compound; space group; system; method; remark; result
bixbyite In2O3; -; oxygen vacancies, neutral, defect concentration 1 × 10²⁰ cm⁻³; PBEsol (partly with r²SCAN force constants) + T-matrix and Boltzmann transport; "the same calculation in r2SCAN missed its lab check; a lower structure may have been missed; this charge state may not be the stable one"; "300 K lattice thermal conductivity with phonon MFPs boundary-limited to 20 nm 3.14 W m-1 K-1; 300 K lattice thermal conductivity with phonon MFPs boundary-limited to 100 nm 4.64 W m-1 K-1; 300 K lattice thermal conductivity with phonon MFPs boundary-limited to 1000 nm 6.99 W m-1 K-1"
tetragonal (P42/nmc) Hf0.5Zr0.5O2:Ga with Ga at a cation-site fraction of 6.25% and compensating V_O at an O-site fraction of 1.56%; -; polar-phase (001) in-plane lattice, ε∥ = -2%, this phase in its lowest-energy epitaxial orientation, single quasirandom Hf15Zr15Ga2O63 supercell; LDA; "not checked against measurements; the tetragonal cell is distorted, and is tetragonal only on average"; "min(apc, bpc, cpc) 4.886 Å; median of the three pseudocubic lattice parameters 5.082 Å; largest pseudocubic lattice parameter 5.121 Å"
clean Si(001)-2×1, strained by −1.5% in its plane; -; reaction Si2H6(g) → Si2H5* + H* (dissociative adsorption) at the two atoms of one dimer (bare Si and bare Si), 2.29 nm² cell; transition-state theory on rev-vdW-DF2//r²SCAN+rVV10; r2SCAN+rVV10 missed its lab check on barriers; "log rate (base 10, s⁻¹ per free site) with the gas at 1 Torr as the initial state, at 400 °C 3.1; log rate (base 10, s⁻¹ per free site) with the gas at 1 Torr as the initial state, at 600 °C 2.7; log rate (base 10, s⁻¹ per free site) with the gas at 1 Torr as the initial state, at 800 °C 2.4; log rate (base 10, s⁻¹ per free site) with the gas at 1 Torr as the initial state, at 1000 °C 2.3; log₁₀ of the first-order rate constant for reaction from the adsorbed state, in s⁻¹, at 400 °C 9.7; log₁₀ of the first-order rate constant for reaction from the adsorbed state, in s⁻¹, at 600 °C 10.1"
amorphous HfO2 with 6.7 OH per 100 Å² of surface; -; "MoCl5 adsorbed on a full inhibitor layer of butanethiol (bound by BuSH + OH* → C4H9S* + H2O; 3.3 per nm²), cell footprint 1.19 nm², gas pressure set to 10 Pa"; transition-state theory on rev-vdW-DF2//r²SCAN+rVV10; "not checked against measurements; one patch of a glass that a learned potential made; with estimated vibrations"; log10 of the equilibrium fractional coverage by the intact molecule at 400 °C, ignoring reactions -4.9
4H-SiC; P63mc, #186; Fe_Si, substitution at the 2b Wyckoff site, 4-fold coordinated by carbon, mean distance 1.89 Å, chemical potentials set to those of the pure elements; HSE06; "a hybrid suits this metal reservoir poorly; not checked against measurements"; "E_form (EF at midgap) 3.24 eV; stable charge state q at midgap EF -1 e; formation energy at the VBM for charge state +1 3.40 eV; formation energy at the VBM for charge state 0 3.87 eV; formation energy at the VBM for charge state -1 4.81 eV; formation energy at the VBM for charge state -2 7.68 eV"
wurtzite ZnO alloyed with Li and Y at 16.7% and 16.7% of the cation sites, respectively; -; no applied stress, one SQS realization with cell contents Zn32Li8Y8O48, uniformly poled (one domain); HSE06; not checked against measurements; "e33 1.53 C m⁻²; e31 -0.45 C m⁻²; e15 -0.35 C m⁻²; effective piezoelectric stress coefficient e31,f of a clamped film -1.28 C m⁻²"
amorphous silicon oxyfluoride (SiOF) whose F atomic fraction is 7% (represented by Si36F8O68); -; reaction Si-O + HF → Si-F + H-O of one molecule with one Si-O bond, in the final state, for one site chosen for a low-lying TS (bond length 1.63 Å, attacked Si neighbors: 4 O, leaving O neighbors: 2 Si, Si–O–Si angle: 132°); r²SCAN+rVV10; the glass is a bond-switching model; "Si···O separation of the attacked centre and the leaving atom 3.16 Å; internuclear distance r between the attacked silicon and the fluorine of the attacking molecule 1.59 Å; r(F_mol···H_transferred) 2.06 Å; interatomic distance between the departing O and the migrating H 0.96 Å"
bare a-Al2O3 surface; -; "surface O atom (bonded to H and 2 Al; level with the adsorbate-free surface's top heavy atom) beside reacted HCl (split into Cl (on Al) and H (on O)), surface concentration Γ = 0.90 nm⁻²"; r²SCAN ΔSCF on r²SCAN+rVV10 geometries; "its lab check passed, but had no case like this; one small patch, and a learned potential made the glass; other products may be lower"; "O 1s core-electron binding energy (CEBE) from the adsorbate-free substrate's vacuum level on a scale anchored to one measured line 539.03 eV; EB(O 1s) − EB(substrate O 1s) 2.16 eV; initial-state contribution to the O 1s core-level shift relative to the substrate peak 1.25 eV; core-hole screening contribution to the O 1s BE shift relative to the substrate signal 0.91 eV"